[HSE06 hybrid DFT] monoclinic Lu2Te4O11 (C2/c, monoclinic): n-type DOS effective mass md* at the HSE06 level = 6.00 mₑ, HSE06 conduction-band complexity factor = 3.1, minimum eigenvalue of the electron effective mass tensor at the HSE06 level = 2.05 mₑ, maximum eigenvalue of the electron effective mass tensor at the HSE06 level = 5.00 mₑ, smallest HSE06 direct gap between the first and second conduction bands near the band edge = 0.02 eV, assured Nv*K* for electrons (HSE06) = 3.1
[HSE06 with spin-orbit coupling where it matters, at 300 K] LaTaO4 (P4/nbm): n-type DOS effective mass md* at the HSE06 level = 1.41 mₑ
[HSE06 with spin-orbit coupling where it matters, at 300 K] trigonal Bi2Mg4O9 (bismuth magnesium oxide) (P-3c1, trigonal): n-type DOS effective mass md* at the HSE06 level = 0.35 mₑ
[HSE06 with spin-orbit coupling where it matters, at 300 K] orthorhombic CdSiN2 (Pna2_1, orthorhombic): n-type DOS effective mass md* at the HSE06 level = 0.34 mₑ